r²SCAN gives LaIr3Si2 [Imma] a density of 12.84 g/cm³, a cohesive energy of 6.81 eV/atom and a states at Fermi level of 0.21 per eV per atom.
HSE06 predicts that the lithium cobalt oxide Li$_2$CoO$_3$ [Fddd] has a density of 4.26 g/cm³.
r2SCAN+rVV10 gives Cs2Hg3Te4 [P42/mcm] a density of 6.80 g/cm³, an energy above competing phases of 37 meV/atom and a cohesive energy of 2.12 eV/atom.
r2SCAN+U predicts that molybdenum(III) oxide [Pbcn] has a density of 6.86 g/cm³ and an energy above competing phases of 20 meV/atom.
PBE gives ferberite (iron tungstate) a density of 7.48 g/cm³ and a cohesive energy of 6.07 eV/atom. In the lab, FeWO4 (P2/c) shows a density of 7.51 g/cm³ (ferberite, 298 K).
r2SCAN+rVV10 gives monoclinic silver orthovanadate a density of 6.46 g/cm³, an energy above competing phases of -38 meV/atom and a cohesive energy of 4.50 eV/atom.
r²SCAN gives the cesium sodium rhodium arsenide CsNaRh$_4$As$_4$ [P4/mmm] a density of 6.67 g/cm³, an energy above competing phases of -1 meV/atom, a cohesive energy of 4.17 eV/atom and a states at Fermi level of 0.29 per eV per atom.
r²SCAN predicts that the barium copper iron sulfide BaCu$_2$Fe$_2$S$_5$ [Imma] has a density of 4.20 g/cm³, an energy above competing phases of 146 meV/atom, a cohesive energy of 4.16 eV/atom and a states at Fermi level of 0.66 per eV per atom.
PBE predicts that CrSeF [I4/m] has a density of 4.63 g/cm³ and a cohesive energy of 4.04 eV/atom.
r2SCAN+rVV10 gives CrOF$_2$ [C2/c] a density of 4.02 g/cm³, an energy above competing phases of 98 meV/atom, a cohesive energy of 4.65 eV/atom and a states at Fermi level of 0.07 per eV per atom.
r2SCAN+rVV10 predicts that AgAsCl [P$\bar{3}$m1] has a density of 5.09 g/cm³ and a cohesive energy of 2.86 eV/atom.
r²SCAN gives the potassium tin arsenide KSnAs [P$\bar{4}$3m] a density of 4.06 g/cm³, an energy above competing phases of 118 meV/atom and a cohesive energy of 2.71 eV/atom.
r2SCAN+rVV10 gives RbF [R3m] a density of 3.98 g/cm³, an energy above competing phases of 10 meV/atom and a cohesive energy of 3.77 eV/atom. In the lab, RbF (Fm-3m) shows a cohesive energy of 169.8 kcal/mol. In the lab, RbF (NaCl structure, Fm-3m) shows a density of 3.844 g/cm³ (298 K, X-ray density, X-ray diffraction).
PBE gives the cesium platinum chromium sulfide Cs$_2$PtCr$_2$S$_4$ [Fmmm] a density of 4.56 g/cm³, an energy above competing phases of 40 meV/atom and a cohesive energy of 3.85 eV/atom.
LDA gives A15 V$_3$Sb a density of 8.11 g/cm³ and a states at Fermi level of 0.45 per eV per atom.
r²SCAN predicts that the lithium vanadium oxide LiV$_4$O$_5$ [C2/m] has a density of 5.18 g/cm³, an energy above competing phases of -5 meV/atom, a cohesive energy of 5.83 eV/atom and a states at Fermi level of 0.22 per eV per atom.
r²SCAN predicts that Sr2FeTiO6 [P4/mbm] has a density of 5.38 g/cm³, an energy above competing phases of 10 meV/atom, a cohesive energy of 5.86 eV/atom and a states at Fermi level of 0.09 per eV per atom.
r2SCAN+U predicts that Ba$_3$Fe$_2$TeO$_9$ [P$\bar{3}$m1] has a density of 6.60 g/cm³.
r²SCAN predicts that Rb$_2$CrSiTe$_4$ [I222] has a density of 4.49 g/cm³ and a cohesive energy of 2.99 eV/atom.
r²SCAN gives the Pd-Sn-Bi compound Pd$_6$SnBi$_2$ [I4mm] a density of 11.22 g/cm³, an energy above competing phases of 23 meV/atom, a cohesive energy of 3.96 eV/atom and a states at Fermi level of 0.37 per eV per atom.
PBE gives MnAlSi [I4mm] a density of 4.99 g/cm³, an energy above competing phases of -37 meV/atom and a cohesive energy of 4.36 eV/atom.
r2SCAN+D4 gives lutetium hydroxide [Cc] a density of 5.76 g/cm³.
r²SCAN predicts that TlTa(BO$_3$)$_2$ [P$\bar{3}$] has a density of 5.31 g/cm³, an energy above competing phases of 80 meV/atom and a cohesive energy of 6.42 eV/atom.
r²SCAN gives Ba5In4Te4S7 [Imm2] a density of 4.83 g/cm³, an energy above competing phases of -5 meV/atom and a cohesive energy of 4.04 eV/atom.